Simulation summary

Calculations on CaSn(BO₃)₂ (R3̄, rhombohedral) with HSE06 yield a static dielectric constant ε0 of 8.4. Calculations on InAsO₃ (Pnma, orthorhombic) with PBE0 yield a static dielectric constant ε0 of 13.5. With r2SCAN, we obtain for shirokshinite (K₀.₅Na₀.₅MgSi₂O₅F) a static dielectric constant ε0 of 6.2. With HSE06, we obtain for Ti₃SnO₈ (P2, monoclinic) a static dielectric constant ε0 of 46.7.